DFT results

Nb6WAl (space group Pm-3, no. 200) by DFT-LDA -> density of states within about 0.4 eV of the Fermi level 0.840 states/eV per atom
D022 NbAl3 by r2SCAN+rVV10 -> density of states within about 0.4 eV of the Fermi level 0.156 states/eV per atom
RuIr5 (space group Cmmm, no. 65), neutral Ru vacancy defect, periodic cell with 36 atoms by GGA-PBEsol -> density of states within about 0.4 eV of the Fermi level 0.941 states/eV per atom
Pd5Sn (space group R32, no. 155) by HSE -> density of states within about 0.4 eV of the Fermi level 0.436 states/eV per atom
TiAl3 (space group I4/mmm, no. 139), Ti-site vanadium (site 1 of 2), V doping level: 25% by optB88-vdW -> density of states within about 0.4 eV of the Fermi level 0.429 states/eV per atom
PtB (space group R-3m, no. 166), Pt-site Cu, 1 out of 14 by r²SCAN -> density of states within about 0.4 eV of the Fermi level 0.175 states/eV per atom
Ti2V4MoWSi4 (space group Cm, no. 8) by BEEF-vdW -> density of states within about 0.4 eV of the Fermi level 0.753 states/eV per atom, energy of mixing from TiV2WSi2 and TiV2MoSi2 in the Amm2 structure 0.129 meV/atom
W3P (space group I-42m, no. 121) by r²SCAN -> density of states within about 0.4 eV of the Fermi level 0.574 states/eV per atom
Zr4InC2S (space group P-6m2, no. 187), neutral Zr-on-In antisite, periodic cell with 32 atoms by GGA-PBEsol -> density of states within about 0.4 eV of the Fermi level 0.402 states/eV per atom
Cu5Ge (space group Cmmm, no. 65), neutral Ge-on-Cu antisite (site 1 of 3), periodic cell with 36 atoms by v2-sregTM -> density of states within about 0.4 eV of the Fermi level 0.291 states/eV per atom
Au6Cu2Ga (space group C2/m, no. 12) by r²SCAN -> density of states within about 0.4 eV of the Fermi level 0.279 states/eV per atom
ZrMo3S8 (space group P-6m2, no. 187), Mo-site Bi (site 2 of 2), 1 out of 9 by r2SCAN+D3(BJ) -> density of states within about 0.4 eV of the Fermi level 0.229 states/eV per atom
Ti2C (space group Fd-3m, no. 227), Ti-site Y, Y doping level: 12.5% by HISS -> density of states within about 0.4 eV of the Fermi level 0.393 states/eV per atom
Hf4Ir3Zn (space group I4/mmm, no. 139) by GGA-PBEsol -> density of states within about 0.4 eV of the Fermi level 0.606 states/eV per atom
CaRhGeSi2 (space group I4mm, no. 107), neutral Ge vacancy defect, periodic cell with 25 atoms by LAK -> density of states within about 0.4 eV of the Fermi level 0.375 states/eV per atom
SnGe4Si9 (space group R3m, no. 160), neutral Si vacancy defect (site 3 of 9), periodic cell with 42 atoms by GFN1-xTB (tight binding) (remark: doubtful: a label or description may not fit the structure that was computed) -> density of states within about 0.4 eV of the Fermi level 0.219 states/eV per atom